We ran revPBE+D3(BJ) on ordered SnS1.5Te0.5 (space group Imm2) (remark: doubtful: it includes the strain energy of another functional's geometry) and found that its formation energy is -0.4 eV per atom.